Computed values

With r2SCAN+rVV10 shifted to the HSE06 gap, we obtain for K2AgNpCl8 (P2/m) a static index of refraction (electronic only) of 1.91, an ion-clamped dielectric constant of 3.65, a refractive index at 589 nm of 1.70, an optical birefringence (λ → ∞) of 0.349, a birefringence at 589 nm of 0.771 and a direct absorption edge (α = 1 μm⁻¹) of 1.53 eV.

Experimentally, SrO (Fm-3m) has a refractive index of 1.871 (at 589 nm) and an electronic permittivity of 3.3 (square of refractive index). Calculations on SrO (strontium oxide) (P63/mmc) with r2SCAN shifted to the HSE06 gap yield a static index of refraction (electronic only) of 1.75, an ion-clamped dielectric constant of 3.07, a refractive index at 589 nm of 1.79, an optical birefringence (λ → ∞) of 0.033, a birefringence at 589 nm of 0.037 and a Vd of 31.

Calculations on RbPb2NpBr8 (P2/m) with r2SCAN+rVV10 shifted to the HSE06 gap yield a static index of refraction (electronic only) of 1.93, an ion-clamped dielectric constant of 3.73, a refractive index at 589 nm of 2.00, an optical birefringence (λ → ∞) of 0.065, a birefringence at 589 nm of 0.081 and a Vd of 18.

With r2SCAN shifted to the HSE06 gap, we obtain for Pb2PaVO6 (P21/c) a static index of refraction (electronic only) of 2.34, an ion-clamped dielectric constant of 5.49, a refractive index at 589 nm of 2.44, an optical birefringence (λ → ∞) of 0.077, a birefringence at 589 nm of 0.092 and a direct absorption edge (α = 1 μm⁻¹) of 2.67 eV.

With r2SCAN shifted to the HSE06 gap, we obtain for Ca2Ta2O7 (calcium pyrotantalate) (P21) a static index of refraction (electronic only) of 2.01, an ion-clamped dielectric constant of 4.03, a refractive index at 589 nm of 2.05, an optical birefringence (λ → ∞) of 0.056, a birefringence at 589 nm of 0.060 and a Vd of 35.

Calculations on CaIrF6 (R-3) with r2SCAN shifted to the HSE06 gap yield a static index of refraction (electronic only) of 1.58, an ion-clamped dielectric constant of 2.50, a refractive index at 589 nm of 1.71, an optical birefringence (λ → ∞) of 0.029, a birefringence at 589 nm of 0.154 and a direct absorption edge (α = 1 μm⁻¹) of 2.20 eV.

With r2SCAN+rVV10 shifted to the HSE06 gap, we obtain for NaPdBr4 (P21/c) a static index of refraction (electronic only) of 2.53, an ion-clamped dielectric constant of 6.42, a refractive index at 589 nm of 3.04, an optical birefringence (λ → ∞) of 0.333, a birefringence at 589 nm of 0.188 and a direct absorption edge (α = 1 μm⁻¹) of 1.54 eV.

With r2SCAN shifted to the HSE06 gap, we obtain for CaMg2AsN (P4/mmm) a static index of refraction (electronic only) of 3.16, an ion-clamped dielectric constant of 10.0, a refractive index at 589 nm of 3.29, an optical birefringence (λ → ∞) of 0.420, a birefringence at 589 nm of 0.180 and a direct absorption edge (α = 1 μm⁻¹) of 0.71 eV.

With r2SCAN shifted to the HSE06 gap, we obtain for BaCa2(AsO4)2 (R-3) a static index of refraction (electronic only) of 1.79, an ion-clamped dielectric constant of 3.20, a refractive index at 589 nm of 1.81, an optical birefringence (λ → ∞) of 0.002, a birefringence at 589 nm of 0.002 and a Vd of 54.

Calculations on K3ScSb2O6 (P-3m1) with r2SCAN shifted to the HSE06 gap yield a static index of refraction (electronic only) of 1.90, an ion-clamped dielectric constant of 3.63, a refractive index at 589 nm of 1.97, an optical birefringence (λ → ∞) of 0.087, a birefringence at 589 nm of 0.109 and a Vd of 20.

Calculations on C18H16N2PtS2 (Cc) with r2SCAN+rVV10 shifted to the HSE06 gap yield a static index of refraction (electronic only) of 2.02, an ion-clamped dielectric constant of 4.07, a refractive index at 589 nm of 2.15, an optical birefringence (λ → ∞) of 0.488, a birefringence at 589 nm of 0.627 and a Vd of 7.7.

Experimentally, ZnSe (F-43m) has a refractive index of 2.43 (IR window material) and an electronic permittivity of 5.7. With r2SCAN shifted to the HSE06 gap, we obtain for 2H-zinc selenide a static index of refraction (electronic only) of 2.45, an ion-clamped dielectric constant of 5.99, a refractive index at 589 nm of 2.61, an optical birefringence (λ → ∞) of 0.018, a birefringence at 589 nm of 0.017 and a direct absorption edge (α = 1 μm⁻¹) of 2.51 eV.

Calculations on TlMgScCl6 (P-31c) with r2SCAN+rVV10 shifted to the HSE06 gap yield a static index of refraction (electronic only) of 1.79, an ion-clamped dielectric constant of 3.21, a refractive index at 589 nm of 1.83, an optical birefringence (λ → ∞) of 0.014, a birefringence at 589 nm of 0.016 and a Vd of 29.

Calculations on Fr2TlSbI6 (Fm-3m) with r2SCAN shifted to the HSE06 gap + SOC yield a static index of refraction (electronic only) of 2.87, an ion-clamped dielectric constant of 8.24, a refractive index at 589 nm of 3.00, a direct absorption edge (α = 1 μm⁻¹) of 0.55 eV, a calculated excess of the optical onset over the energy gap of 0.21 eV and a direct absorption edge (α = 10 μm⁻¹) of 1.55 eV.

Calculations on Sr2BiNbO6 (Pn-3) with r2SCAN shifted to the HSE06 gap + SOC yield a static index of refraction (electronic only) of 2.27, an ion-clamped dielectric constant of 5.16, a refractive index at 589 nm of 2.40, a direct absorption edge (α = 1 μm⁻¹) of 2.82 eV, a calculated excess of the optical onset over the energy gap of 0.12 eV and a direct absorption edge (α = 10 μm⁻¹) of 3.29 eV.

With r2SCAN+rVV10 shifted to the HSE06 gap, we obtain for Rb2LaYS4 (P2/m) a static index of refraction (electronic only) of 2.13, an ion-clamped dielectric constant of 4.54, a refractive index at 589 nm of 2.23, an optical birefringence (λ → ∞) of 0.095, a birefringence at 589 nm of 0.119 and a Vd of 15.

With r2SCAN shifted to the HSE06 gap, we obtain for Cs8Ga11Cl (R-3c) a static index of refraction (electronic only) of 3.19, an ion-clamped dielectric constant of 10.2, a refractive index at 589 nm of 4.28, an optical birefringence (λ → ∞) of 0.039, a birefringence at 589 nm of 0.915 and a direct absorption edge (α = 1 μm⁻¹) of 1.36 eV.

Calculations on ThCoBi (F-43m) with r2SCAN shifted to the HSE06 gap + SOC yield a static index of refraction (electronic only) of 4.37, an ion-clamped dielectric constant of 19.1, a refractive index at 589 nm of 4.97, a direct absorption edge (α = 1 μm⁻¹) of 1.43 eV, a calculated excess of the optical onset over the energy gap of 0.44 eV and a direct absorption edge (α = 10 μm⁻¹) of 1.72 eV.

Calculations on Ca3Hf2ZrN6 (C2/m) with r2SCAN shifted to the HSE06 gap yield a static index of refraction (electronic only) of 2.73, an ion-clamped dielectric constant of 7.47, a refractive index at 589 nm of 3.16, an optical birefringence (λ → ∞) of 0.150, a birefringence at 589 nm of 0.177 and a direct absorption edge (α = 1 μm⁻¹) of 2.26 eV.

With r2SCAN+U shifted to the HSE06 gap, we obtain for YCrO3 (yttrium chromite) (R-3c) a static index of refraction (electronic only) of 2.11, an ion-clamped dielectric constant of 4.45, a refractive index at 589 nm of 2.15, an optical birefringence (λ → ∞) of 0.072, a birefringence at 589 nm of 0.075 and a Vd of 37.

Calculations on Ca2GeSe4 (Ama2) with r2SCAN+rVV10 shifted to the HSE06 gap yield a static index of refraction (electronic only) of 2.47, an ion-clamped dielectric constant of 6.10, a refractive index at 589 nm of 2.64, an optical birefringence (λ → ∞) of 0.073, a birefringence at 589 nm of 0.084 and a direct absorption edge (α = 1 μm⁻¹) of 3.26 eV.

Calculations on Tl2ZnGeS4 (I-42m) with r2SCAN+rVV10 shifted to the HSE06 gap yield a static index of refraction (electronic only) of 2.73, an ion-clamped dielectric constant of 7.43, a refractive index at 589 nm of 3.02, an optical birefringence (λ → ∞) of 0.229, a birefringence at 589 nm of 0.282 and a direct absorption edge (α = 1 μm⁻¹) of 2.45 eV.

With r2SCAN+U shifted to the HSE06 gap, we obtain for MgCoCr4O8 (I-4m2) a static index of refraction (electronic only) of 2.05, an ion-clamped dielectric constant of 4.19, a refractive index at 589 nm of 2.10, a Vd of 31, a direct absorption edge (α = 1 μm⁻¹) of 4.59 eV and a calculated excess of the optical onset over the energy gap of 0.18 eV.

Calculations on LaYO3 (P21/m) with r2SCAN shifted to the HSE06 gap yield a static index of refraction (electronic only) of 1.85, an ion-clamped dielectric constant of 3.44, a refractive index at 589 nm of 1.89, an optical birefringence (λ → ∞) of 0.037, a birefringence at 589 nm of 0.039 and a Vd of 37.

Calculations on CaY2Te2Se2 (P2/m) with r2SCAN+rVV10 shifted to the HSE06 gap yield a static index of refraction (electronic only) of 2.58, an ion-clamped dielectric constant of 6.66, a refractive index at 589 nm of 2.89, an optical birefringence (λ → ∞) of 0.086, a birefringence at 589 nm of 0.163 and a direct absorption edge (α = 1 μm⁻¹) of 2.08 eV.

Calculations on TlCoScF6 (C2/m) with r2SCAN+U shifted to the HSE06 gap yield a static index of refraction (electronic only) of 1.58, an ion-clamped dielectric constant of 2.50, a refractive index at 589 nm of 1.60, an optical birefringence (λ → ∞) of 0.009, a birefringence at 589 nm of 0.007 and a Vd of 41.

With r2SCAN shifted to the HSE06 gap, we obtain for Rb2AuF6 (C2/m) a static index of refraction (electronic only) of 1.67, an ion-clamped dielectric constant of 2.79, a refractive index at 589 nm of 1.72, an optical birefringence (λ → ∞) of 0.110, a birefringence at 589 nm of 0.165 and a direct absorption edge (α = 1 μm⁻¹) of 2.66 eV.

With r2SCAN shifted to the HSE06 gap, we obtain for Ca3IrO6 (P21/c) a static index of refraction (electronic only) of 2.33, an ion-clamped dielectric constant of 5.45, a refractive index at 589 nm of 2.77, an optical birefringence (λ → ∞) of 0.098, a birefringence at 589 nm of 0.283 and a direct absorption edge (α = 1 μm⁻¹) of 2.21 eV.

Calculations on CrP2O7 (P-1) with r2SCAN+U shifted to the HSE06 gap yield a static index of refraction (electronic only) of 1.70, an ion-clamped dielectric constant of 2.87, a refractive index at 589 nm of 1.72, an optical birefringence (λ → ∞) of 0.083, a birefringence at 589 nm of 0.090 and a Vd of 46.

Calculations on C7H10N2O2 (P-1) with r2SCAN+rVV10 shifted to the HSE06 gap yield a static index of refraction (electronic only) of 1.71, an ion-clamped dielectric constant of 2.92, a refractive index at 589 nm of 1.75, an optical birefringence (λ → ∞) of 0.379, a birefringence at 589 nm of 0.430 and a Vd of 27.

Calculations on Sr4ZnRe2O12 (R-3m) with r2SCAN shifted to the HSE06 gap yield a static index of refraction (electronic only) of 2.26, an ion-clamped dielectric constant of 5.12, a refractive index at 589 nm of 2.38, an optical birefringence (λ → ∞) of 0.039, a birefringence at 589 nm of 0.047 and a Vd of 13.

Calculations on BaCuScSeS2 (Cmcm) with r2SCAN shifted to the HSE06 gap yield a static index of refraction (electronic only) of 2.58, an ion-clamped dielectric constant of 6.67, a refractive index at 589 nm of 2.83, an optical birefringence (λ → ∞) of 0.172, a birefringence at 589 nm of 0.255 and a direct absorption edge (α = 1 μm⁻¹) of 2.37 eV.